Simulation summary

Compound, Space group, System, Theory, Remark, Result
RuNiPtAl, F-43m, -, PBEsol, -, crystal density 11.89 g/cc; mean NN distance 2.587 Å; lattice constant a 5.974 Å; average distance from the Ni site to its 8 nearest neighbors 2.587 Å
YTiPt6, #123, [110]–[001] shear strain: +2.25%, HSE06, -, average DOS within approximately ±0.2 eV of the Fermi level 0.336 states/eV per atom; E_strain 2.903 meV per atom; shearing stress 2.597 GPa
TiSi3O8, P2/m, +1.5% biaxial strain in the (001) plane, PBEsol, doubtful, electron band mass 1.10 m_e
Nb3Co3Al2, #155, -, HSE06, -, average DOS within approximately ±0.2 eV of the Fermi level 0.521 states/eV per atom
BiSbO2Se, #65, -2.25% biaxial strain parallel to (001), MACE-MPA-0 (machine-learned potential), -, cell volume per atom 18 Å³/atom
CaMgPH, #166, -, r2SCAN, -, harmonic mean of the directional hole effective masses 0.427 m_e
Cs5AuAsP, #166, ordered R-3m structure with 100% unlike-atom pairs, PBEsol, -, theoretical electronic band gap 0.7 eV
TiTaCo, Fmmm, +4.5% biaxial strain in the (010) plane, EAM (force field), -, cell volume per atom 16 Å³/atom
TaW2Se4Te2, #156, -, LDA, -, average DOS within approximately ±0.2 eV of the Fermi level 0.523 states/eV per atom
CdI3, #5, +0.8% biaxial strain parallel to (100), DD-r²SCANH, -, theoretical electronic band gap 3.5 eV
Ag3TlHfS4, #215, -, HSE06, doubtful: two programs disagree under PBEsol, transverse acoustic velocity vT in polycrystalline form 1.170 km s⁻¹; Debye temperature from elastic wave velocities 130.0 K
K2TaAlO6, Fm-3m, -1.5% uniaxial strain along [001], SOGGA, -, theoretical electronic band gap 0.0 eV